Computed values

formula, system, theory, remark, result
interstitial Ru in amorphous Nb₂O₅, "energetically preferred site of each cell, arithmetic mean over cells", DD-PBE0 on r2SCAN geometries, not checked against measurements; a learned potential made the glass, transition level above valence band (+4/+3) 2.18 eV; transition level above valence band (+3/+2) 2.58 eV
ferroelectric orthorhombic HfO₂, "Al–N defect pair (AlHf–NO), charge-state-specific ground-state geometry", DFT-r2SCAN, not checked against measurements, transition level above valence band (+3/+1) 1.15 eV; pressure coefficient of the transition level's height above the valence band (+3/+1) -3 meV/GPa; pressure coefficient of the transition level's depth below the conduction band (+3/+1) 14 meV/GPa